Simulation summary

| Formula | Space group | Case | Functional | Remark | Result |
|---|---|---|---|---|---|
| monoclinic HfO₂ (1̄11) slab, initially bare and then modified by exchanging O for 2 Br (0.8 per nm²) | - | recoil ejection of HfBr2 from the surface, kick along the outward normal to the group HfBr2 as a whole with ligands that it shared with its neighbours, which has 5 Hf-O and 3 Br-Hf bonds to the surface and whose Hf lies 1.98 Å below the highest atom, 1.31 nm² cell at 0 K, one trajectory after a recoil of 18.18 eV | r2SCAN molecular dynamics | - | potential energy change ΔV at 172.42 fs along the trajectory 12.17 eV; potential energy change ΔV at 220.42 fs along the trajectory 12.27 eV; potential energy change ΔV at 283.32 fs along the trajectory 12.69 eV |
| α-quartz silicon(IV) oxide | P3₂21, No. 154 | Ge_Si–Liᵢ pair, charge -1 | DFT-r2SCAN | - | QTAIM charge of a single Si atom 3.5 Å away from the defect centre 3.22 e; QTAIM charge of a single O atom 3.6 Å away from the defect centre -1.64 e; average partial charge from Bader analysis of 2 oxygen atoms 3.7 Å away from the defect center -1.63 e; QTAIM charge of a single O atom 4.1 Å away from the defect centre -1.64 e; QTAIM charge of a single Si atom 4.3 Å away from the defect centre 3.25 e; QTAIM charge of a single O atom 4.3 Å away from the defect centre -1.65 e |
| 3C-SiC (space group F-43m) doped with 1.5×10²¹ cm⁻³ Mg occupying 3.12% of the Si sites | - | periodic array of neutral dopants, at the undoped r2SCAN lattice, no spin-orbit coupling | HSE06 on r2SCAN geometries | not checked against measurements | calculated intrinsic band gap of the host material 2.223 eV |
| adsorbate-free GaP(110) | - | etch step *GaCl2 + HCl(g) → *GaCl2-Cl + H (on 1 P), where Cl is shared with Ga (HCl splitting its H-Cl bond; once the site has reacted with 2 HCl), 1.25 nm² cell | HSE06-D3(BJ)//r2SCAN+rVV10 | not checked against measurements | adsorption energy before reaction (negative if bound) -0.69 eV; energy of reaction, separated reactants to product -0.92 eV |
| hydroxylated MgO(111) (13.1 bridging OH/nm²) | - | surface Mg atom (bonded to 5 O, and to F of the adsorbate; 1.1 Å below the adsorbate-free surface's top heavy atom; Mg-O 1.99 to 2.16 Å, Mg-adsorbate F 1.96 Å) beside reacted WF6 (split into F5OW (with O from the slab, with no bond to the surface) and F (on Mg)), coverage 1.09 per nm² | r2SCAN on r2SCAN+rVV10 geometries | other products may be lower | Bader atomic charge q(Mg) in the electronic ground state 1.67 e; q_Bader(Mg) with the core hole (hole charge included) 2.32 e |
| Zr at the Σ11 (113)[1-10] symmetric tilt grain boundary in fcc Rh | - | one solute atom per 0.84 nm² | RPBE | only its sign in r2SCAN was checked against measurements | ΔW_sep per solute atom (Rice-Wang), solute at the most stable site of either fracture surface, negative for embrittlement -0.14 eV |
| Ru (elemental ruthenium) | Fm3̄m, No. 225 | under a constant hydrostatic pressure of 8 GPa, in tension along [111], other stresses relaxed, stress and strain counted from the hydrostatic state | DFT-r2SCAN | - | spacing of the Ru-Ru neighbours stretched most by the load at 0% strain in tension 2.656 Å; spacing of the Ru-Ru neighbours stretched most by the load at 1% strain in tension 2.672 Å; spacing of the Ru-Ru neighbours stretched most by the load at 2.5% strain in tension 2.696 Å |
| CuAu-I ordered In₀.₅Ga₀.₅As | P4̄m2, No. 115 | Te_As–v_As pair, In and Ga in alternate (001) planes (the real alloy is mostly random), charge 0 | DFT-r2SCAN | such values missed their lab check, which had only other elements; one k-point can split like atoms by about 0.3 eV | In 3d initial-state CLS (binding-energy scale, perfect-crystal reference) of one atom at a distance of 4.6 Å from the defect centre -0.19 eV; In 3d initial-state CLS (binding-energy scale, perfect-crystal reference) of one atom at a distance of 4.7 Å from the defect centre 0.18 eV; Ga 2p initial-state CLS (binding-energy scale, perfect-crystal reference) of one atom at a distance of 4.7 Å from the defect centre 0.11 eV |
| gas-phase reaction WOFI₃ + HI → WOI₄ + HF | - | - | PW6B95-D3(BJ)//ωB97X-D3(BJ) | the same calculation in ωB97M-V missed its lab check on transition metals' reaction enthalpies | enthalpy change of the reaction at 298 K 15.0 kJ mol⁻¹ |
| HfZrO4 | Pc | Al on Zr's site next to N on O's site, polar orthorhombic phase, Hf and Zr in alternate (001) planes, charge +3, at a 3-fold site of O, C1 symmetry, atom: the defect's N, with 2 O and 1 Al as neighbours | DFT-r2SCAN | - | largest eigenvalue of the on-site force-constant matrix (all other atoms held fixed) 45.2 eV/Å²; on-site force constant along the intermediate principal axis (all other atoms fixed) 28.9 eV/Å²; on-site force constant along the softest direction (all other atoms fixed) 8.89 eV/Å² |
| gaseous PtO(OH)2 | - | name: dihydroxooxoplatinum | G0W0@ωB97X-D3(BJ)//ωB97X-D3(BJ) | not checked against measurements | binding energy of occupied level 1 counted down from the HOMO, degenerate levels counted once 9.5 eV; binding energy of occupied level 2 counted down from the HOMO, degenerate levels counted once 11.0 eV; binding energy of occupied level 3 counted down from the HOMO, degenerate levels counted once 11.5 eV; binding energy of occupied level 4 counted down from the HOMO, degenerate levels counted once 12.0 eV; binding energy of occupied level 5 counted down from the HOMO, degenerate levels counted once 12.9 eV; binding energy of occupied level 6 counted down from the HOMO, degenerate levels counted once 14.3 eV |
| the reaction CH3N(CH)CH2* → CH3N(CH)CH* + H* on Pt(111) | - | - | harmonic transition-state theory on r2SCAN+rVV10//rev-vdW-DF2 | the same calculation in rev-vdW-DF2 missed its lab check on barriers | log10 of the forward rate constant in s⁻¹ at 200 °C 7.0; log10 of the forward rate constant in s⁻¹ at 300 °C 8.1; log10 of the forward rate constant in s⁻¹ at 400 °C 8.8; log10 of the reverse rate constant in s⁻¹ at 300 °C, per site at unit coverages 6.1 |